Simulation summary

Formula	Symmetry	Case	Method	Remark	Result
ZrSi<sub>3</sub>C<sub>2</sub>Ge<sub>2</sub>	R3m, rhombohedral	at 10 GPa	rVV10	doubtful	density of states within about 0.2 eV of the Fermi level 0.351 states/eV per atom
AuNiSn<sub>2</sub>	R3, rhombohedral	-	LAK	doubtful: it includes the strain energy of another functional's geometry	formation energy 0.00 eV/atom